Simulation summary

Crystal & Symmetry & System & Theory & E_vac − EF [eV] \\
\hline
Li2AuSn & #216 & (110) slab & r2SCAN & 4.11 \\
Cu2HfIn & #225 & (110) slab & r2SCAN & 4.62 \\
Mg3InN & #221 & (111) slab & r2SCAN & 4.13 \\
ScTiGe4 & Amm2 & (100) surface & r2SCAN+rVV10 & 4.54 \\
Zr6P2O & #12 & (20-3) slab & r2SCAN & 3.84 \\
Sc2RuRh & #225 & (111) slab & r2SCAN & 3.72 \\
SrPd3Cu2 & #191 & (21-31) slab & r2SCAN+rVV10 & 4.08 \\
antiperovskite Sr3SnO & #221 & (210) slab & r2SCAN & 2.68 \\